Simulation summary

At the DFT-r2SCAN level, tetragonal PdRh3 (space group P4/mmm) shows a heat of formation of 0.05 eV atom⁻¹.

At the DFT-PBEsol level, monoclinic SnSc7GeTe2 (space group Cm) shows a density of states within about 0.4 eV of the Fermi energy of 1.076 states/eV per atom and an enthalpy of mixing ΔH_mix from the Imm2 end members Sc7Ge2Te2 and Sc7Sn2Te2 of 2.404 meV atom⁻¹.

At the vdW-DF2 level, a (100)-oriented film of Ag4Mg2Sr (ca. 11 Å thick, in the ordered crystal's own setting, outermost Ag sites occupied by Zn) shows a WF of 4.21 eV.

At the r2SCAN+D3(BJ)-ATM level, a neutral vacancy on the antimony sublattice (VSb) in orthorhombic In4P3Sb (space group Pmm2) (32-atom cell, chemical potentials of the pure elements) shows a formation energy E_f of 2.05 eV.

At the DFT-HSE06 level, a lead substitutional on bismuth (PbBi) in tetragonal BiCu2La5 (space group I4/mcm) (site fraction 1/4) shows a substitution energy of 0.70 eV.

At the DFT-HSE06 level, orthorhombic Ga6CdN2P5 (space group Imm2) (near configuration) (remark: doubtful: the moment doesn't fit the electron count, so bands are partly filled on this k-mesh) shows a calculated electronic gap between occupied and empty levels of 0.000 eV, a total magnetic moment per cell of 0.667 Bohr magnetons and a maximum local spin moment of 0.092 Bohr magnetons.

At the WC level, the (110) surface of tetragonal TiZrMg2 (space group P4mm) (t_film = 6.3 Å) shows a density of states within about 0.2 eV of the Fermi energy of 1.438 states/eV per atom.

According to DFT-PBEsol, the (100) surface of tetragonal CuIrRu (space group P4/nmm) (t_film = 10.7 Å) has a density of states within about 0.2 eV of the Fermi energy of 0.939 states/eV per atom.

According to DFT-r2SCAN, orthorhombic Hg2CdSeTe2 (space group Imm2) has an average volume per atom of 33.3 Å³ per atom.

According to HISS, hexagonal NbC2 (space group P63/mmc) has a density of states within about 0.4 eV of the Fermi energy of 0.262 states/eV per atom.

According to SevenNet-l3i5+D3(BJ) (machine-learned potential), cubic SnHgCa2 (space group Fm-3m) has an average volume per atom of 26.8 Å³ per atom.

According to DFT-r2SCAN, Sn substituting for Co in Mg2CrCo3S8 (space group R-3m) (1 in 6) (remark: not the ground state) has a calculated maximum gap around the Fermi energy of 0.684 eV and a calculated electronic gap between occupied and empty levels of 0.000 eV.